Simulation summary

* sulfur at the coincidence-lattice interface between Ru(0001) and the O-terminated (0001) face of α-quartz SiO2, 1 solute per 0.82 nm², 13:4 surface unit cell match, twist angle 13.9°, SiO2 strain -0.9% and -0.9%: r2SCAN (remark: not checked against measurements; an idealized interface, with no sites tried inside the SiO2) segregation energy from a substitutional site in bulk Ru (negative if bound) (most stable site) -2.63 eV
* Ru Σ7 (0001) twist GB (hcp) with Zn, substitutional at the most compressed Ru site, one solute per 1.33 nm²: r2SCAN (remark: this method missed its lab check) segregation energy from a substitutional site in bulk Ru (negative if bound) -0.21 eV